First-principles data

At the r2SCAN level, SrIrIn [P4/nmm] shows a theoretical band gap E_g of 0.0 eV. According to r²SCAN+rVV10, trigonal MgRh₂Sb₂ [P3m1] (no spin) has a volume per atom of 19 Å3/atom. At the r²SCAN+U level, cubic Cu₃Ge₂Os₂O₁₂ [Pn3̄] shows a max. atomic moment of 1.29 Bohr magnetons, a volume magnetization μ_0M of 0.18 T and an energy gain of the FM state over the most stable alternative spin configuration of -130 meV per magnetic atom. According to PBEsol+DMFT at 600 K with a fixed double counting, hexagonal CoPdGe [P6̄2m] (double counting: fixed, bands: pbesol, kelvin: 600) has a magnetic-ion character at the poorer band edge in DMFT, set to 0 if gapless or if a wide band determines the gap of 0.00 %. At the r2SCAN level, tetragonal ScMn₂GaGe (103) [I4mm] shows a surface energy γ of 1.1 J m⁻². According to r²SCAN+rVV10, tetragonal KMn₄As₃ [P4/mmm] has a max. atomic moment of 3.93 Bohr magnetons, a volume magnetization μ_0M of 0.00 T and an energy gain of the FM state over the most stable alternative spin configuration of -387.7 meV per magnetic atom. At the r²SCAN+rVV10 level, monoclinic PmP₂O₆Br [C2/m] shows a volume per atom of 17 Å3/atom. According to r2SCAN, DyZr3N2 [P63/mmc] has a density of 7.60 g/cc, an E_compound − E_competing phases of 75 meV/atom and a density of states at the Fermi energy of 0.59 per eV per atom. At the HSE06 fit to orders level, NiAs-type VTe (transition: Néel) shows a Néel temperature in the mean-field approximation from a fit to HSE06 energies of magnetic configurations of 995 K, a Curie-Weiss temperature from HSE06 energy mapping of -814 K, a magnon band width W_mag (HSE06 fit to spin configurations) of 177 meV and a spin-wave velocity (HSE06, total-energy mapping) of 65.1 km s⁻¹. Measurements on VTe (phase not stated) find a Curie-Weiss temperature of 0 K. At the r2SCAN level, TiNb3Te2Se4 [C2221] shows a density of 6.69 g/cc, an E_compound − E_competing phases of 21 meV/atom, a cohesion energy of 4.83 eV atom⁻¹ and a density of states at the Fermi energy of 0.10 per eV per atom. According to r²SCAN+U, monoclinic Sr₂YCoO₅ [P2₁/c] has a density of 5.01 g/cc and an E_compound − E_competing phases of 43 meV/atom. At the HSE06 level, tetragonal Ba₂GaSi₂O₇Cl [P4bm] shows a magnetization M of 0.0 μ_B/atom. According to r²SCAN+rVV10, hexagonal ZnZrTe₃ [P6₃/mmc] has a volume per atom of 33 Å3/atom. At the r²SCAN+U level, Fe8Ti3O16 [P2/m] (remark: the magnetic order is undecided) shows a magnetization M of 0.7 μ_B/atom. According to r2SCAN, monoclinic YIn₃O₃ [P2₁/m] (no spin) has a density of 6.36 g/cc, a cohesion energy of 4.85 eV atom⁻¹ and a density of states at the Fermi energy of 0.105 per eV per atom. At the vdW-DF-cx level, GeAt2 [P-3m1] shows a magnetization M of 0.0 μ_B/atom. At the r2SCAN level, tetragonal Mg₂SiO₄ [P4₁22] shows a magnetization M of 0.0 μ_B/atom. According to r2SCAN, triclinic Ag₂GaBO₄ [P1] has a volume per atom of 12 Å3/atom. According to r2SCAN, the (102) surface of Ce2MnSe4 [P21] has a surface energy γ of 0.5 J m⁻². At the r2SCAN level, cubic MgAl₂Se₄ [Fd3̄m] shows a modulus of rigidity of 31 GPa and a modulus of elasticity of 82 GPa. At the r2SCAN level, monoclinic HfMo₂O₅ [Cc] shows a density of 8.14 g/cc, an E_compound − E_competing phases of 102 meV/atom, a cohesion energy of 6.49 eV atom⁻¹ and a density of states at the Fermi energy of 0.14 per eV per atom. According to r²SCAN+U, ScMoO2 [C2/c] has a modulus of rigidity of 64 GPa and a modulus of elasticity of 167 GPa. According to r2SCAN, monoclinic MgInZrN₃ [C2/m] has a formation energy per atom of -1.0 eV atom⁻¹. According to r2SCAN, hexagonal FeIr₂B (101̄2) [P6₃/mmc] has a surface energy γ of 2.3 J m⁻².